## ordered AlP₀.₂₅As₀.₂₅Sb₀.₅ in Cm, +3% [001] uniaxial strain
HSE06 hybrid DFT results
mean electron effective mass: 0.32 m_e

## Cl6 K2 Pt1 in P4/mnc
DFT (PBEsol) results
remark: doubtful
mean electron effective mass: 0.72 m_e